HfW2C3 (P-3m1) by BEEF-vdW → V/N 11.1 Å³/atom
Pd<sub>3</sub>Te<sub>2</sub> (R32) by r2SCAN+SOC → V/N 21.5 Å³/atom
LiMgBN<sub>2</sub> (I-4m2) by PET-OMAD-S (machine-learned potential) → V/N 12.7 Å³/atom
Ir<sub>4</sub>Ni (Immm) by DFT (PBEsol) → V/N 13.4 Å³/atom
Ba<sub>2</sub>ZnSeO<sub>6</sub> (Fm-3m), ε<sub>biax</sub> = -1.2% in the (001) plane by r2SCAN meta-GGA → V/N 12.6 Å³/atom
Hg5Zn2Te7 (I-4m2) by r2SCAN meta-GGA → V/N 33.4 Å³/atom
AuCuGa<sub>2</sub>O<sub>4</sub> (P-6m2), under 4 GPa by r2SCAN+D4 → V/N 11.2 Å³/atom
Cs3KAu2AsP (Pm), +1% biaxial strain in the (001) plane by r2SCAN meta-GGA → V/N 34.9 Å³/atom
Ga<sub>2</sub>GeS (R-3m) by HSE06 hybrid DFT → V/N 18.4 Å³/atom
CaSb2SnO6 (R3) by MACE-MPA-0 (machine-learned potential) → V/N 16.9 Å³/atom
Ta2CO (P4/mmm) by rev-vdW-DF2 → V/N 11.1 Å³/atom
HfCuZn (Immm) by r2SCAN meta-GGA → V/N 15.6 Å³/atom
TaRe<sub>3</sub> (P2/m) by PET-MAD-S 1.6 (machine-learned potential) → V/N 15.4 Å³/atom
Ba<sub>2</sub>CuO<sub>3</sub> (Immm) by HSE03 → V/N 17.0 Å³/atom
ordered WS<sub>0.75</sub>Se<sub>1.25</sub> (P3m1), ε<sub>biax</sub> = -2.4% in the (0001) plane by rVV10 → V/N 19.6 Å³/atom
ordered Hf<sub>0.75</sub>Ti<sub>0.25</sub>N (P4/mmm) by MACE-MPA-0 (machine-learned potential) → V/N 11.2 Å³/atom